Computed values

We ran HSE06 hybrid DFT on Ba2ZrTiO6 [P4mm] and found that its calculated minimum vertical band gap is 3.897 eV.